Calculated properties

Compound & Space group & Case & Theory & Remark & Result \\
\hline
cubic O$_{7}$Si$_{2}$Y$_{2}$ & Fd$\bar{3}$m, no. 227 & - & SCAN & - & m$_{h}$* (harmonic average over directions) 1.485 m_e \\
monoclinic AsH$_{4}$O$_{8}$PRb$_{2}$ & C2, no. 5 & - & DFT (PBEsol) & - & average volume per atom 14 Å³/atom \\
trigonal Ga$_{4}$NP$_{2}$Sb & P3m1, no. 156 & - & r2SCAN meta-GGA & - & lattice parameter a 3.806 Å; c 12.68 Å; mass per unit volume 4.976 g/cm³; average nearest-neighbour interatomic distance 2.247 Å \\
cubic AgBC$_{4}$N$_{4}$ & P$\bar{4}$3m, no. 215 & ε_[001] = -0.8%, uniaxial & HSE06 hybrid DFT & - & calculated energy gap 6.0 eV \\
trigonal SrRh$_{2}$O$_{6}$ (strontium rhodium oxide) & P$\bar{3}$1m, no. 162 & - & r2SCAN meta-GGA & - & formation energy per atom -1.4 eV/atom \\
tetragonal Tl$_{3}$MnCl$_{5}$ (thallium manganese chloride) & I4/mcm, no. 140 & - & r2SCAN+rVV10 & - & largest on-site spin moment 4.376 μB \\
Ba3Ni2O6 & I4/mmm & - & DFT-LDA & - & density of states within about 0.4 eV of the Fermi energy 0.729 states/eV per atom; spin polarisation in the vicinity of the Fermi level -0.92 %; largest on-site spin moment 0.292 μB \\
trigonal MoVTe$_{4}$ (molybdenum vanadium telluride) & P$\bar{3}$m1, no. 164 & (0001) in-plane biaxial strain of -2% & SCAN+rVV10 & - & calculated energy gap 0.2 eV \\
tetragonal Ba$_{2}$TiNbO$_{6}$ (barium titanium niobium oxide) & P4/mmm, no. 123 & strained +2.25% in shear between [100] and [001] & r2SCAN meta-GGA & - & average nearest-neighbour interatomic distance 2.176 Å; shortest O nearest-neighbour distance 2.023 Å; longest O–neighbour distance in the first coordination sphere 2.027 Å \\
cubic HfNaNbO$_{6}$Sr & F$\bar{4}$3m, no. 216 & (001) in-plane biaxial strain of +3% & DFT (PBEsol) & - & average volume per atom 14 Å³/atom \\
CdBiAsO5 & P-1 & -1.5% biaxial strain in the (001) plane & r2SCAN meta-GGA & doubtful & m$_{h}$* (harmonic average over directions) 2.079 m_e \\
tetragonal LaTiAl$_{2}$O$_{6}$ (lanthanum titanium aluminum oxide) & P4/mmm, no. 123 & - & HSE06 hybrid DFT & - & net magnetization 0.1 μB/atom \\
Ta2N2SO & P-1 & - & BEEF-vdW & doubtful: it includes the strain energy of another functional's geometry & formation energy per atom -1.3 eV/atom \\
rhombohedral SrNiBr$_{6}$ (strontium nickel bromide) & R$\bar{3}$, no. 148 & - & HSE06 hybrid DFT & - & mass per unit volume 4.345 g/cm³; average nearest-neighbour interatomic distance 2.476 Å; lattice parameter a 6.675 Å; c 18.59 Å; Br-site bond distance averaged over the first neighbor shell 2.380 Å \\
In3GaSe3S & Cm & -1% biaxial strain in the (100) plane & rev-vdW-DF2 & - & m$_{h}$* (harmonic average over directions) 0.179 m_e; energy difference ΔE with respect to the unstrained lattice 1.545 meV/atom; average in-plane stress (tensile positive) -0.854 GPa \\
trigonal intermetallic Pd$_{3}$Ag$_{6}$Sn$_{2}$Bi & P3m1, no. 156 & - & PET-OMat-S (machine-learned potential) & - & formation energy per atom -0.1 eV/atom \\